According to r²SCAN+rVV10//rev-vdW-DF2, solid Ti(C10H18N2P)3 (C10H18N2P has SMILES CC(C)(C)c1n[n-]c(C(C)(C)C)p1) (molecular solid, space group P-1, 2 f.u. per primitive cell, ordered approximation to the disordered crystal) (remark: the same calculation in rev-vdW-DF2 missed its lab check on differences between like compounds) has a static sublimation energy (no vibrations) of 177.1 kJ/mol and a sublimation enthalpy at 298 K (estimated as the static energy minus 2RT) of 172.1 kJ/mol.
According to DD-RSH-CAM, Cd substituting for Ga (Cd_Ga) in GaAlSb2 (space group P-4m2, No. 115) (chemically ordered alloy) (remark: this method missed its lab check) has a highest stable charge of 0.00 e and a lowest stable charge of -1 e.
At the hybrid DFT (HSE06) level, the Ga-vacancy pair (Ga_Al–V_N) in aluminum nitride (charge +2, spin 1/2, about Cs symmetry, nucleus: Al with 4 N at 1.87 to 1.92 Å, 6.35 Å from the atom with the most spin, mean of 2 alike) (remark: rough, as it's sensitive to the k-mesh; the isotropic part lacks core polarization) shows an isotropic ²⁷Al hyperfine coupling a of 8.64 MHz and an axial ²⁷Al hyperfine coupling b (A∥ = a + 2b) of 0.46 MHz.
According to HSE06 on r²SCAN geometries, an O atom (bonded to 3 In and 1 Zn; 2.29 Å from the defect) at an O vacancy holding one H (charge -1; as H on metal; the missing O was bonded to 4 In; nearest metals In at 1.7 Å, In at 2.4 Å, In at 2.4 Å, In at 2.8 Å and Zn at 3.4 Å) in amorphous In-Zn mixed oxide with a molar In-to-Zn ratio of 5:1 (remark: such values missed their lab check; a learned potential made the glass; metals trap two of the electrons, and in HSE06 such forms are almost never as stable as charge +1) has a quadrupole coupling C_Q of ¹⁷O of 3.41 MHz.